DFT results

Crystal & Symmetry & Case & Method & Remark & Result & measured \\
\hline
Nb3Mo7 & C2/m & (510) surface & r2SCAN+rVV10 & - & E$_{surf}$ 3.22 J/m2 & - \\
NiNbP(210) slab & Pnma & non-spin-polarized & DFT-r2SCAN & - & E$_{surf}$ 1.76 J/m2 & - \\
HfTi5N5 & C2/m & - & DFT-r2SCAN & - & elongation of the equilibrium morphology 1; flatness of the equilibrium crystal shape 1.049; percentage area of the main crystallographic form in the equilibrium habit 33 %; mean surface energy of the equilibrium morphology 1.69 J/m2; formation energy of a 5-nanometer particle -1.638 eV per atom; equilibrium crystal shape (ECS) sphericity Ψ 0.81 & - \\
SnMgRb$_{2}$Te$_{4}$ & I-42m & - & r2SCAN+rVV10 & - & computed E$_{g}$ 1.34 eV & - \\
WGeAs & C2/m & - & DFT-r2SCAN & - & mean atomic volume 16.9 Å³/atom & - \\
ZnAg$_{2}$GeTe$_{4}$ & I-4 & - & DFT-HSE06 & - & computed E$_{g}$ 0.90 eV & - \\
GaAgGeSe$_{4}$ & I-4 & - & r2SCAN+rVV10 & - & crystal density 5.41 g/cm^3; formation energy ΔE$_{cp}$ relative to the most competing phases -15 meV atom⁻¹; E$_{coh}$ 3.45 eV per atom & GaAgGeSe4 (tetragonal, I-42d): density = 5.389 g/cm³ (calculated from X-ray cell) \\
Zr4BN3 & Pm-3m & - & r2SCAN+rVV10 & - & formation energy -1.73 eV per atom & - \\
CdHg$_{2}$Se$_{3}$(13-3) slab & Cc & - & r2SCAN+rVV10 & - & E$_{surf}$ 0.36 J/m2 & - \\
LiPd6Zn2 & P42/mnm & - & DFT-r2SCAN & - & crystal density 10.23 g/cm^3; formation energy ΔE$_{cp}$ relative to the most competing phases 3 meV atom⁻¹; E$_{coh}$ 3.67 eV per atom; density of states at the Fermi energy 0.28 per eV per atom & - \\
Al$_{5}$RhSc & P4/mmm & - & MS2 & - & net magnetic moment μ 0.00 μ_B/atom & - \\
InAl2N3 & Cmc21 & - & the study of doping limits (r2SCAN, against HSE06's band edges) & - & n-type doping limit (E$_{CBM}$ − E$_{F}$) -0.60 eV; E$_{F}$ − E$_{V}$ at the p-type doping limit 0.35 eV & - \\
NiTa$_{2}$Ge(012) slab & P2$_{1}$/m & non-spin-polarized & DFT-r2SCAN & - & E$_{surf}$ 1.98 J/m2 & - \\
Y$_{2}$SiTe & R-3m & neutral missing Te atom, tellurium chemical potential at its upper limit & DFT-r2SCAN & - & ΔE$_{f}$ 4.07 eV & - \\
HgMgSi$_{2}$P$_{4}$(101) slab & I-4 & - & DFT-r2SCAN & may be polar & E$_{surf}$ 0.96 J/m2 & - \\
In$_{2}$SbAs & P-4m2 & - & r2SCAN+rVV10 & - & elongation of the equilibrium morphology 1; flatness of the equilibrium crystal shape 1; percentage area of the main crystallographic form in the equilibrium habit 64 %; mean surface energy of the equilibrium morphology 0.60 J/m2; formation energy of a 5-nanometer particle -0.106 eV per atom; equilibrium crystal shape (ECS) sphericity Ψ 0.92 & - \\